First-principles data

When the etch reaction GaF3(s) + 2 NH3(g) → GaF(NH2)2(g) + 2 HF(g) of GaF3(s) (space group R-3c) is calculated with r2SCAN+rVV10, the overall reaction energy per atom removed is 3.68 eV.
We ran rev-vdW-DF2//r2SCAN+rVV10 on the reaction Al* + 3 F* + CF3COOH(g) → AlF2(CF3COO)(g) + HF(g) at the added Al atom (originally bonded to 5 F) on α-AlF3 (01-12) surface with one additional AlF3 unit on it (1.92 nm² surface cell) (remark: r2SCAN+rVV10 missed its lab check on which materials etch) and found that its overall reaction energy per atom removed is 2.70 eV.
When the etch reaction HfF4(s) + 4 CF3COOH(g) → Hf(CF3COO)4(g) + 4 HF(g) of HfF4(s) (space group C2/c) is calculated with rev-vdW-DF2//r2SCAN+rVV10 (remark: only r2SCAN+rVV10 has a lab check's verdict), the overall reaction energy per atom removed is 2.89 eV.
We ran rev-vdW-DF2//r2SCAN+rVV10 on the reaction Sn* + 4 F* + 3 HI(g) → Sn vacancy + SnFI3(g) + 3 HF(g) at a top Sn atom (originally bonded to 5 O and 1 F) on fluorine-terminated rutile SnO2(110) at 9.3 F nm⁻² (1.29 nm² surface cell) (remark: r2SCAN+rVV10 missed its lab check on which materials etch; sensitive to the slab's thickness) and found that its overall reaction energy per atom removed is 2.70 eV.